Q: What does RPBE//rev-vdW-DF2 give for surface Co(CO)<sub>4</sub> splitting into Co(CO)<sub>3</sub> and CO, all adsorbed, on Al/Co-terminated CoAl(110) precovered with 4.4 H per nm² (cell cross-section 0.91 nm^2)?
A: The E<sub>TS</sub> relative to the gas-phase reactant is -2.26 eV.

Q: What does rev-vdW-DF2 give for the reaction MoOCl4* → MoCl4* + O* on Mo(110) precovered with 5.3 H per nm² (1.12 nm² cell) (remark: this method missed its lab check on clean surfaces' barriers; the saddle has no imaginary mode on a rigid slab; any barrier to entering the layer is left out; the top lies below the separated reactants or products)?
A: The E<sub>TS</sub> relative to the gas-phase reactant is -5.85 eV.

Q: What does r2SCAN+rVV10//rev-vdW-DF2 give for the reaction Ti(CH<sub>3</sub>CH(CH<sub>3</sub>)O)4* → Ti(CH<sub>3</sub>CH(CH<sub>3</sub>)O)3* + CH<sub>3</sub>CH(CH<sub>3</sub>)O* on Si-terminated C54-TiSi<sub>2</sub>(111) precovered with 13.2 H per nm² (cell cross-section 1.82 nm^2) (remark: the same calculation in rev-vdW-DF2 missed its lab check on clean surfaces' barriers; the layer has a lower arrangement that the search missed; the saddle has no imaginary mode on a rigid slab; the surface itself rearranges; the search may have missed a lower arrangement of the layer; may include a further rebuilding of the surface; any barrier to entering the layer is left out)?
A: The E<sub>TS</sub> relative to the gas-phase reactant is -0.41 eV.

Q: What does RPBE//rev-vdW-DF2 give for the reaction N2H4* → 2 NH2* on Ru(0001) precovered with 5.9 C2H5 per nm² (1.02 nm² cell) (remark: any barrier to entering the layer is left out)?
A: The E<sub>TS</sub> relative to the gas-phase reactant is 1.01 eV.

Task: estimate the r2SCAN+rVV10//rev-vdW-DF2 result for the elementary step CH<sub>3</sub>OH* → CH<sub>3</sub>O* + H* on the Rh(111) surface precovered by 2.5 Me-amd nm⁻² (1.57 nm² cell, Me-amd: N,N'-dimethylacetamidinate) (remark: the same calculation in rev-vdW-DF2 missed its lab check on clean surfaces' barriers; any barrier to entering the layer is left out; the slab's lower magnetic state isn't used).
Answer: E<sub>TS</sub> relative to the gas-phase reactant -0.12 eV

Task: estimate the optB88-vdW//rev-vdW-DF2 result for the reaction RhCl(CO)2* → RhCl(CO)* + CO* on Si-terminated MnP-type RhSi(011) (axes b < a < c) precovered with 12.6 Si per nm² (1.58 nm² cell) (remark: the same calculation in rev-vdW-DF2 missed its lab check on clean surfaces' barriers; the search may have missed a lower arrangement of the layer; only an estimate, as no saddle converged).
Answer: E<sub>TS</sub> relative to the gas-phase reactant -2.06 eV and change in transition-state energy from the clean surface, with both energies relative to the gas 0.99 eV

Task: estimate the RPBE//rev-vdW-DF2 result for the reaction Mo(C6H6)2* → Mo(C6H6)* + C6H6* on Si-terminated tetragonal MoSi2(112) precovered with 19.4 Mo per nm² (1.65 nm² cell) (remark: the barrier may be far too high, as the path may not begin at the reactant's lowest pose; the surface itself rearranges; only an estimate, as no saddle converged).
Answer: E<sub>TS</sub> relative to the gas-phase reactant -1.79 eV

Q: What does rev-vdW-DF2 give for the reaction SiH3N(CH3)2* → N(CH3)2* + SiH3* on Si-terminated CoSi2(111) precovered with 2.7 Me-amd per nm² (1.49 nm² cell, Me-amd: N,N'-dimethylacetamidinate) (remark: this method missed its lab check on clean surfaces' barriers; the layer has a lower arrangement that the search missed; the layer rearranges into a higher form than its reference, and a lower one may exist; only an estimate, as no saddle converged)?
A: The E<sub>TS</sub> relative to the gas-phase reactant is 0.72 eV.

Q: What does optB88-vdW//rev-vdW-DF2 give for the reaction Ni(acac)2* → Ni(CH3C(O)CHC(CH2)O)(acac)* + H* on Ni/Si-terminated NiSi(111) precovered with 2.6 N(CH3)2 per nm² (1.54 nm² cell, acac: acetylacetonate) (remark: the same calculation in rev-vdW-DF2 missed its lab check on clean surfaces' barriers; a lower path, on which other bonds change too, may exist; only an estimate, as no saddle converged)?
A: The E<sub>TS</sub> relative to the gas-phase reactant is 0.38 eV.

Task: estimate the rev-vdW-DF2 result for the surface reaction NiCl<sub>2</sub>(ads) → NiCl(ads) + Cl(ads) on Al/Ni-terminated NiAl(110) initially covered with CH<sub>3</sub> at 7.5 per nm² (cell cross-section 0.94 nm^2) (remark: this method missed its lab check on clean surfaces' barriers; the layer has a lower arrangement that the search missed; the saddle has no imaginary mode on a rigid slab; the layer rearranges into a higher form than its reference, and a lower one may exist; the barrier may be too low, as DFT didn't follow the whole path).
Answer: E<sub>TS</sub> relative to the gas-phase reactant -1.89 eV and change in transition-state energy from the clean surface, with both energies relative to the gas 0.98 eV

Q: What does RPBE//rev-vdW-DF2 give for the dissociation of SiHCl<sub>3</sub>* into SiHCl<sub>2</sub>* and Cl* on the Si-terminated (112) surface of tetragonal WSi<sub>2</sub> precovered with 14.5 Si/nm² (cell cross-section 1.24 nm^2) (remark: the search may have missed a lower arrangement of the layer; the saddle is mainly another motion than the bond's breaking)?
A: The E<sub>TS</sub> relative to the gas-phase reactant is 0.85 eV.

Task: estimate the optB88-vdW//rev-vdW-DF2 result for the decomposition of surface-bound Ir(CH<sub>2</sub>CHCH<sub>2</sub>)<sub>3</sub> to surface-bound Ir(CH<sub>2</sub>CHCH<sub>2</sub>)<sub>2</sub>(CH<sub>2</sub>CCH<sub>2</sub>) and H on Ir(111) with 3.7 coadsorbed NH per nm² (cell cross-section 1.61 nm^2) (remark: the same calculation in rev-vdW-DF2 missed its lab check on clean surfaces' barriers; counts from the reactant's rearranged layer; the top may be too high, as its layer is in a higher form than the reactant's; the search may have missed a lower arrangement of the layer; the barrier may be too low, as DFT didn't follow the whole path; any barrier to entering the layer is left out).
Answer: E<sub>TS</sub> relative to the gas-phase reactant -0.47 eV

Q: What does RPBE//rev-vdW-DF2 give for Al(N(CH<sub>3</sub>)<sub>2</sub>)3* → Al(N(CH<sub>3</sub>)<sub>2</sub>)2* + N(CH<sub>3</sub>)<sub>2</sub>* on the mixed Al/Sc-terminated (111) surface of Al<sub>3</sub>Sc with 7.9 Br/nm² preadsorbed (cell cross-section 2.03 nm^2) (remark: the surface itself rearranges; the layer rearranges into a higher form than its reference, and a lower one may exist; only an estimate, as no saddle converged)?
A: The E<sub>TS</sub> relative to the gas-phase reactant is 3.25 eV.

Task: estimate the rev-vdW-DF2 result for the reaction Cu(Me-amd)* → Cu* + Me-amd* on Al-terminated θ-CuAl2(001) precovered with 2.2 Me-amd per nm² (1.83 nm² cell, Me-amd: N,N'-dimethylacetamidinate) (remark: this method missed its lab check on clean surfaces' barriers; the layer has a lower arrangement that the search missed; the saddle has no imaginary mode on a rigid slab; the surface itself rearranges; any barrier to entering the layer is left out).
Answer: E<sub>TS</sub> relative to the gas-phase reactant -4.17 eV

Q: What does RPBE//rev-vdW-DF2 give for the reaction RuCp2* → Ru(Cp)* + (Cp)* on Al-terminated RuAl(100) precovered with 3.1 CH3CH(CH2)CH3 per nm² (cell cross-section 1.61 nm^2) (remark: DFT didn't follow the whole path)?
A: The E<sub>TS</sub> relative to the gas-phase reactant is 4.40 eV.

Task: estimate the optB88-vdW//rev-vdW-DF2 result for surface IrCl(CO)<sub>3</sub> splitting into IrCl(CO)<sub>2</sub> and CO, all adsorbed, on Al/Ir-terminated IrAl(110) precovered with 7.8 H per nm² (cell cross-section 1.02 nm^2) (remark: the same calculation in rev-vdW-DF2 missed its lab check on clean surfaces' barriers; the layer rearranges into a higher form than its reference, and a lower one may exist; further bonds break past the saddle).
Answer: E<sub>TS</sub> relative to the gas-phase reactant -2.47 eV and change in transition-state energy from the clean surface, with both energies relative to the gas 0.37 eV

Q: What does RPBE//rev-vdW-DF2 give for the dissociation of adsorbed Si<sub>3</sub>H<sub>8</sub> into adsorbed SiH<sub>3</sub>SiH<sub>2</sub>SiH<sub>2</sub> and H on the O-covered, Si-terminated Mo<sub>3</sub>Si(110) surface (17.0 O nm⁻²) (cell cross-section 1.35 nm^2) (remark: the layer has a lower arrangement that the search missed; the surface itself rearranges; counts from the reactant's rearranged layer; the top may be too high, as its layer is in a higher form than the reactant's; the search may have missed a lower arrangement of the layer; may include a further rebuilding of the surface; a lower path, on which other bonds change too, may exist)?
A: The E<sub>TS</sub> relative to the gas-phase reactant is 1.70 eV.

Q: What does r2SCAN+rVV10//rev-vdW-DF2 give for RuCl4(ads) → RuCl3(ads) + Cl(ads) over Cl-precovered (6.2 per nm²) Ru/Si-terminated RuSi(110) of the CsCl type (lateral cell area: 0.97 nm²) (remark: the same calculation in rev-vdW-DF2 missed its lab check on clean surfaces' barriers; the saddle has no imaginary mode on a rigid slab; the surface itself rearranges; the layer rearranges into a higher form than its reference, and a lower one may exist; the search may have missed a lower arrangement of the layer; any barrier to entering the layer is left out; may be bound too weakly, as this method favours another spin)?
A: The E<sub>TS</sub> relative to the gas-phase reactant is -2.03 eV.

Task: estimate the r2SCAN+rVV10//rev-vdW-DF2 result for the reaction Co(Me-amd)2* → Co(Me-amd)* + Me-amd* on Co/Si-terminated CoSi(100) precovered with 14.1 Si per nm² (1.56 nm² cell, Me-amd: N,N'-dimethylacetamidinate) (remark: the same calculation in rev-vdW-DF2 missed its lab check on clean surfaces' barriers; the barrier may be far too high, as the path may not begin at the reactant's lowest pose; the surface itself rearranges; the energy of spin polarization is rev-vdW-DF2's; the saddle is mainly another motion than the bond's breaking; the slab's lower magnetic state isn't used; may be bound too weakly, as this method favours another spin; DFT didn't follow the whole path).
Answer: E<sub>TS</sub> relative to the gas-phase reactant -2.61 eV

Task: estimate the rev-vdW-DF2 result for the dissociation of adsorbed Ta(CH<sub>3</sub>)<sub>3</sub>Cl<sub>2</sub> into adsorbed Ta(CH<sub>3</sub>)<sub>3</sub>Cl and Cl on the Ta-covered, Si-terminated TaSi<sub>2</sub>(10-12) surface (17.7 Ta nm⁻²) (cell cross-section 1.53 nm^2) (remark: this method missed its lab check on clean surfaces' barriers; the layer has a lower arrangement that the search missed; the barrier may be far too high, as the path may not begin at the reactant's lowest pose; the surface itself rearranges).
Answer: E<sub>TS</sub> relative to the gas-phase reactant -4.89 eV and change in transition-state energy from the clean surface, with both energies relative to the gas -3.88 eV

Task: estimate the RPBE//rev-vdW-DF2 result for the dissociation of adsorbed SiH<sub>3</sub>CH<sub>3</sub> into adsorbed SiH<sub>2</sub>CH<sub>3</sub> and H on the F-covered, Si-terminated NbSi<sub>2</sub>(10-12) surface (16.3 F nm⁻²) (cell cross-section 1.53 nm^2) (remark: the layer has a lower arrangement that the search missed; the surface itself rearranges; the layer rearranges into a higher form than its reference, and a lower one may exist; may include a further rebuilding of the surface).
Answer: E<sub>TS</sub> relative to the gas-phase reactant 2.37 eV

Task: estimate the rev-vdW-DF2 result for dissociation of Al(acac)(CH<sub>3</sub>)<sub>2</sub>* into Al(CH<sub>3</sub>)<sub>2</sub>* and acac* (acac = acetylacetonate) at Pt(111) (acac: acetylacetonate) (remark: this method missed its lab check; a reactant or product has no intact minimum; further bonds break past the saddle).
Answer: E<sub>TS</sub> relative to the gas-phase reactant -1.04 eV

Task: estimate the RPBE//rev-vdW-DF2 result for the reaction AlH3(N(CH3)3)* → AlH3* + N(CH3)3* on Al-terminated γ-TiAl(110) precovered with 8.8 Cl per nm² (cell cross-section 1.37 nm^2) (remark: the layer has a lower arrangement that the search missed; the surface itself rearranges; counts from the reactant's rearranged layer; the search may have missed a lower arrangement of the layer; may include a further rebuilding of the surface; the layer is metastable; only an estimate, as no saddle converged).
Answer: E<sub>TS</sub> relative to the gas-phase reactant 0.09 eV and change in transition-state energy from the clean surface, with both energies relative to the gas 0.30 eV

Q: What does rev-vdW-DF2 give for SiH<sub>3</sub>Cl* dissociation to SiH<sub>3</sub>* + Cl* on the (111) face of Si-terminated NiSi<sub>2</sub> carrying 7.8 CO per nm² (cell cross-section 1.15 nm^2) (remark: this method missed its lab check on clean surfaces' barriers; the layer has a lower arrangement that the search missed; the surface itself rearranges; counts from the reactant's rearranged layer; the top may be too high, as its layer is in a higher form than the reactant's; the layer is metastable)?
A: The E<sub>TS</sub> relative to the gas-phase reactant is 0.77 eV.